DFT results

Formula	Space group	System	Method	Remark	Electron capture barrier from Marcus theory (initial charge state +1) [eV]	Activation barrier for capture of a hole at charge 0, Marcus model [eV]
diamond cubic Si	Fd-3m	Au on Si's site next to interstitial F, net spin 1 μB at charge +1 and 2 μB at charge 0	DD-r²SCAN	it has rearranged away from the named sites; the spin is unsure; such barriers missed their lab check, and real ones can be far lower	1.27	0.15
wurtzite GaN	P63mc	Si on N's site, net spin 2 μB at charge +1 and 1 μB at charge 0	r2SCAN meta-GGA	one charge is never the lowest (negative U); the same atoms are lower as another defect; the carrier changes its orbital on the way; such barriers missed their lab check, and real ones can be far lower	0.78	0.03